Crystal & Symmetry & Theory & Result \\
\hline
orthorhombic palladium ruthenium telluride (Pd2RuTe2) & Ibam & r2SCAN & average interband dielectric loss factor ε″ over the 800–2500 nm band 31 \\
rhombohedral silver niobium sulfide (AgNb4S8) & R3m & r²SCAN+rVV10 & plasma energy ħω_p 2.06 eV; RMS Fermi velocity 2.66 ×10⁵ m/s; product of resistivity and mean free path 35.8 ×10⁻¹⁶ Ω m²; minimum plasma frequency 0.68 eV; ħω_p (max) 2.48 eV; ρλ along the most favorable axis 24.9 ×10⁻¹⁶ Ω m² \\